1. NpCl3 (space group P63/m): WC+SOC net spin moment 0.9 μB/atom
2. FeCo5Ga2 (space group I4/mmm), uniaxial [100] strain of +2%, laterally clamped: DFT-PBEsol net spin moment 1.2 μB/atom
3. MnNiZn2 (space group I4/mmm), under 3 GPa: DFT-HSE06 (remark: doubtful: it relaxed to a cell whose proportions differ from the given one's by over 8%) net spin moment 1.2 μB/atom
4. CuFe5Se8 (space group F-43m): PBEsol+SOC (remark: doubtful) net spin moment 0.2 μB/atom
5. Sc3Ti3FeBiSb (space group P-62c): DFT-r2SCAN net spin moment 0.3 μB/atom
6. CoPt2 (space group Immm), 90-degree spiral spin configuration: AM05 net spin moment 0.0 μB/atom
7. ZrMnZn3Hg (space group R3m), under uniaxial strain of +0.8% in the [0001] direction: HSE12s net spin moment 0.6 μB/atom
8. Cr3Te2Se2 (space group C2/m), ferromagnetic (010) planes stacked antiferromagnetically: DFT-r2SCAN net spin moment 0.0 μB/atom
9. γ-MnS (space group P63mc), under 2 GPa: BLYP (remark: not the ground state) net spin moment 2.5 μB/atom
10. BaMn2Si2 (space group I4/mmm): optB86b-vdW net spin moment 0.0 μB/atom
11. DyAgCu4 (space group F-43m), +2% (111) biaxial strain, out-of-plane dimension fixed: DFT-HSE06 (remark: doubtful: the cells may be in different spin or electronic states, so their differences needn't come from the stated change) net spin moment 0.9 μB/atom; vs measured: unstrained DyAgCu4 (AuBe5 type, F-43m): saturation moment per atom 1.47 μB (polycrystal, 4.2 K, extrapolated to infinite field, Faraday magnetization)
12. TiNbO4 (space group I-4m2), applied [100]–[001] shear of +2.25%: DFT (LDA) net spin moment 0.0 μB/atom
13. Sc2MnAlO6 (space group R3): DFT-PBEsol net spin moment 0.4 μB/atom
14. BaSrZrMnO6 (space group F-43m), spins up-up-down: DFT-HSE06 net spin moment 0.1 μB/atom
15. CeRuSbO (space group P4/nmm), fixed CeRuAsO cell: r2SCAN+SOC net spin moment 0.2 μB/atom
16. Cr2FePtNi2 (space group P4mm): MS1 net spin moment 0.9 μB/atom